| Crystal | Symmetry | System | Method | Result |
|---|---|---|---|---|
| tin ditelluride | Fd3̄m | - | rSCAN | density of states within about 0.4 eV of the Fermi energy 0.524 states/eV per atom |
| Ge1 N4 Si2 | R3m | -1.2% strain applied along the [11̄00] axis | PBE | volume 9 Å3/atom |
| iron dichloride | - | two-dimensional crystal, cell parameters taken from MgCl₂ | AM05 | electron work function 5.5 eV |
| Mo3 Nb3 W1 | R3m | +3% isotropic strain within the (0001) plane | r2SCAN | cell parameter a 3.169 Å; cell length c 42.76 Å; mass density 10.05 g/cm^3; ⟨d_NN⟩ 2.702 Å; minimum distance from Nb to its nearest neighbors 2.713 Å; longest center-to-vertex distance in the Nb coordination polyhedron 3.169 Å |